rhombohedral Al3As7B2In2 in R3m, (0001) biaxial strain, ε = -3%; PBEsol; strain-induced change in total energy 18.55 meV per atom; mean in-plane normal stress in the tension-positive convention -4.729 GPa
orthorhombic Fe2OY in Imma, under uniaxial strain of -1.5% in the [010] direction, other dimensions fixed; PBEsol (remark: doubtful); strain-induced change in total energy 5.072 meV per atom
orthorhombic Mg2Se2Sn3Te3 in Immm, (001) biaxial strain, ε = -0.75%; r²SCAN; strain-induced change in total energy 1.033 meV per atom; mean in-plane normal stress in the tension-positive convention -0.767 GPa
δ-H2Ti, under uniaxial strain of +2% in the [110] direction, other dimensions fixed; PET-MAD-S 1.6 (machine-learned potential); strain-induced change in total energy 1.459 meV per atom; axial stress under uniaxial loading (tensile positive) 3.264 GPa